Computed values

formula, case, theory, remark, result
reaction iPr-dad* → CH3CH(CH2)NCHCHNCH(CH3)CH3* + H* on Al-terminated NiAl(100), "iPr-dad: 1,4-diisopropyl-1,4-diazabutadiene", harmonic transition-state theory on rev-vdW-DF2, this method missed its lab check on barriers, "log10 of the forward rate constant in s⁻¹ at 200 °C -0.2; log10 of the forward rate constant in s⁻¹ at 300 °C 2.1; log10 of the forward rate constant in s⁻¹ at 400 °C 3.7; log10 kb (s⁻¹ per site, unit coverages) at 300 °C -3.4; log10 of the fraction of gas-phase collisions with the surface that lead to reaction at 300 °C 0.0"
reaction Ru(CH2CHCHCH2)(PhEt)* + O* → Ru(PhEt)* + CH2CHCHCH2O* on Ru(0001) precovered with 7.5 O per nm², "1.59 nm² cell, PhEt: ethylbenzene", harmonic transition-state theory on r2SCAN+rVV10//rev-vdW-DF2, "the same calculation in rev-vdW-DF2 missed its lab check on clean surfaces' barriers; an adsorbate's ring lies on the surface, and has nearly left its metal; an adsorbed state may be short-lived; the barrier may be far too high, as the path may not begin at the reactant's lowest pose; only an estimate, as no saddle converged; may be too fast, as any rise to the separated fragments isn't counted", "log10 of the forward rate coefficient in s⁻¹ per surface site at 200 °C, for unit coverages of the reactants -7.8; log10 of the forward rate coefficient in s⁻¹ per surface site at 300 °C, for unit coverages of the reactants -4.0; log10 of the forward rate coefficient in s⁻¹ per surface site at 400 °C, for unit coverages of the reactants -1.3"
the reaction Ta(CH3O)(NH2)* + H* → Ta(NH2)* + CH3OH* on N-terminated ε-TaN(10-11), -, harmonic transition-state theory on RPBE//rev-vdW-DF2, "the saddle is only one stage's, and another may be higher; DFT didn't follow the whole path", "log10 of the forward rate coefficient in s⁻¹ per surface site at 200 °C, for unit coverages of the reactants -20.0; log10 of the forward rate coefficient in s⁻¹ per surface site at 300 °C, for unit coverages of the reactants -14.2; log10 of the forward rate coefficient in s⁻¹ per surface site at 400 °C, for unit coverages of the reactants -10.1; log10 kb (s⁻¹ per site, unit coverages) at 300 °C 5.9"
elementary step CCH2CCHCHCC* + * → CCHCHCC* + CH2C* on Ir(100), -, harmonic transition-state theory on optB88-vdW//rev-vdW-DF2, "the same calculation in rev-vdW-DF2 missed its lab check on barriers; the barrier may be too low, as DFT didn't follow the whole path", "log10 of the forward rate constant in s⁻¹ at 200 °C 2.7; log10 of the forward rate constant in s⁻¹ at 300 °C 4.7; log10 of the forward rate constant in s⁻¹ at 400 °C 6.1; log10 kb (s⁻¹ per site, unit coverages) at 300 °C 6.0"
reaction Cu(iPr-amd)* → Cu* + iPr-amd* on Al/Cu-terminated η2-CuAl(001) (axes b < c < a), "iPr-amd: N,N'-diisopropylacetamidinate", harmonic transition-state theory on RPBE//rev-vdW-DF2, -, "log10 of the forward rate constant in s⁻¹ at 200 °C 2.2; log10 of the forward rate constant in s⁻¹ at 300 °C 4.0; log10 of the forward rate constant in s⁻¹ at 400 °C 5.3; log10 kb (s⁻¹ per site, unit coverages) at 300 °C 2.3; log10 of the fraction of gas-phase collisions with the surface that lead to reaction at 300 °C 0.0"
CH4(ads) → CH3(ads) + H(ads) over CH3-precovered (8.6 per nm²) Al/Sc-terminated Al3Sc(111), 1.16 nm² cell, harmonic transition-state theory on r2SCAN+rVV10//rev-vdW-DF2, the same calculation in rev-vdW-DF2 missed its lab check on clean surfaces' barriers, "log10 of the forward rate constant in s⁻¹ at 200 °C -10.3; log10 of the forward rate constant in s⁻¹ at 300 °C -6.8; log10 of the forward rate constant in s⁻¹ at 400 °C -4.3; log10 kb (s⁻¹ per site, unit coverages) at 300 °C 3.2; log10 of the probability of reaction per impinging gas molecule at 300 °C, provided the layer does not block it -18.1"
the reaction AlCl3* → AlCl2* + Cl* on Al-terminated RuAl(100) precovered with 2.5 acac per nm², "1.61 nm² cell, acac: acetylacetonate", harmonic transition-state theory on optB88-vdW//rev-vdW-DF2, "the same calculation in rev-vdW-DF2 missed its lab check on clean surfaces' barriers; the saddle has no imaginary mode on a rigid slab; may be too fast, as any rise to the separated fragments isn't counted", log10 of the forward rate constant in s⁻¹ at 200 °C 4.3; log10 of the forward rate constant in s⁻¹ at 300 °C 5.8; log10 of the forward rate constant in s⁻¹ at 400 °C 6.8
the reaction cyclo[C(O)CHCH2CHCHCHCHCH]* → cyclo[CCHCH2CHCHCHCHCH]* + O* on Rh(100), -, harmonic transition-state theory on r2SCAN+rVV10//rev-vdW-DF2, the same calculation in rev-vdW-DF2 missed its lab check on barriers, "log10 of the forward rate constant in s⁻¹ at 200 °C -2.3; log10 of the forward rate constant in s⁻¹ at 300 °C 0.5; log10 of the forward rate constant in s⁻¹ at 400 °C 2.4; log10 kb (s⁻¹ per site, unit coverages) at 300 °C 2.6"
reaction Si2H6* → SiH3SiH2* + H* on Si-terminated tetragonal MoSi2(112) precovered with 9.7 CO per nm², 1.24 nm² cell, harmonic transition-state theory on RPBE//rev-vdW-DF2, "the surface itself rearranges; the layer has a lower arrangement that the search missed; the layer rearranges into a higher form than its reference, and a lower one may exist; may include a further rebuilding of the surface; a lower path may have been missed; the reactant is unbound in this method, so this means little", log10 of the forward rate constant in s⁻¹ at 200 °C -15.7; log10 of the forward rate constant in s⁻¹ at 300 °C -10.9; log10 of the forward rate constant in s⁻¹ at 400 °C -7.5
Si2H6* → 2 SiH3* step on the Si-terminated Mo3Si(110) surface at a precoverage of 3.0 CO per nm², 1.35 nm² cell, harmonic transition-state theory on RPBE//rev-vdW-DF2, an adsorbate has partly split, log10 of the forward rate constant in s⁻¹ at 200 °C 11.4; log10 of the forward rate constant in s⁻¹ at 300 °C 11.6; log10 of the forward rate constant in s⁻¹ at 400 °C 11.8
CF3CCHC(CF3)O* → CF3CCHC(CF2)O* + F* on Al/Cu-terminated θ-CuAl2(101), -, harmonic transition-state theory on RPBE//rev-vdW-DF2, -, "log10 of the forward rate constant in s⁻¹ at 200 °C 9.7; log10 of the forward rate constant in s⁻¹ at 300 °C 10.2; log10 of the forward rate constant in s⁻¹ at 400 °C 10.6; log10 kb (s⁻¹ per site, unit coverages) at 300 °C 1.4"
reaction cyclo[C(CH3)(NCH3)N(CH3)Si]* → SiC(CH3)(NCH3)2* on Ni/Si-terminated NiSi(010) (axes b < a < c), -, harmonic transition-state theory on RPBE//rev-vdW-DF2, "a bond is so stretched that an adsorbate may be little more than its pieces; the barrier may be far too high, as the path may not begin at the reactant's lowest pose", log10 of the forward rate constant in s⁻¹ at 200 °C 5.1; log10 of the forward rate constant in s⁻¹ at 300 °C 6.4; log10 of the forward rate constant in s⁻¹ at 400 °C 7.4